Simulation summary

TASK predicts that Si on Hf's site near the interface of monoclinic HfO2(001) on amorphous SiO2 (3.9 Å into the monoclinic HfO2 from interface 1, at a site bonded to 7 O) (remark: one site in one model; a metastable level in HSE06; the same calculation in HSE06 missed its lab check) has a transition level above valence band of monoclinic HfO2 (0/-1) of 4.92 eV and a transition level above valence band of monoclinic HfO2 (-1/-2) of 4.74 eV.